| Formula | Symmetry | System | Method | Remark | Configurational energy (C2 ordering taken as zero) [meV per atom] |
|---|---|---|---|---|---|
| TaNb3P4 | Cc, monoclinic | Cc ordered phase, 38% dissimilar pairs | GGA-PBE | - | -0.022 |
| ScGaN2 | R-3m | - | DFT-LDA | doubtful: it includes the strain energy of another functional's geometry | -22.04 |
| Nb3AsP2 | Cc, monoclinic | - | optB88-vdW | - | 1.549 |
| In2Ga2AlSb5 | F222, orthorhombic | - | r²SCAN | - | -1.963 |
| ScInSi2O7 | C2/c | - | revPBE | doubtful: it includes the strain energy of another functional's geometry | 2.273 |
| Ga2Al2NP3 | Cm, monoclinic | - | PBEsol+D3 | doubtful: it includes the strain energy of another functional's geometry | 0.595 |
| Nb4AsP3 | Cc | Cc order with 50% unlike pairs | GGA-PBEsol | - | -1.272 |
| Cd2Sn2AsP3 | Cm | - | HSE03 | doubtful: it includes the strain energy of another functional's geometry | 31.61 |